DFT results

When ScLa3As4Te4 (Pm, #6) is calculated with vdW-DF3-opt2 (remark: doubtful: it includes the strain energy of another functional's geometry), the energy of formation is -1.24 eV per atom.

When ScYSi (I4/mmm, #139) is calculated with PBEsol, the energy of formation is -0.71 eV per atom.

When Ga2Co3 (P4/mmm, #123) is calculated with r2SCAN (remark: doubtful), the energy of formation is -0.15 eV per atom.

When Na2AgBi3ZrS8 (C2/m) is calculated with MACE-MPA-0 (machine-learned potential), the energy of formation is -0.77 eV per atom.

We ran MS-PBEl on HgK2Te2 (C2/m, #12) (remark: doubtful: it includes the strain energy of another functional's geometry) and found that its energy of formation is -0.81 eV per atom.

When CrB-type GaSc is calculated with OFR2 (remark: doubtful: it includes the strain energy of another functional's geometry), the energy of formation is -0.66 eV per atom.

We ran PET-MAD-S 1.6 (machine-learned potential) on Pt4Zr3As4 (I-42m, #121) and found that its energy of formation is -0.92 eV per atom.

When FeTa5 (C2/m, #12) is calculated with HSE06, the energy of formation is 0.05 eV per atom.

When Ta4CN3 (P-6m2, #187) is calculated with r2SCAN, the energy of formation is -1.10 eV per atom.

When SnAu5As2 (Immm, #71) is calculated with PET-MAD-S 1.6 (machine-learned potential), the energy of formation is 0.15 eV per atom.

Experimentally, Ni3Nb (δ) has a formation enthalpy of -130 kJ/mol. We ran r²SCAN+rVV10 on Ni3Nb (R-3m, #166) and found that its energy of formation is -0.24 eV per atom.

When Zn3Zr2Hf (P4/mmm, #123) is calculated with vdW-DF-C09 (remark: doubtful: it includes the strain energy of another functional's geometry), the energy of formation is -0.23 eV per atom.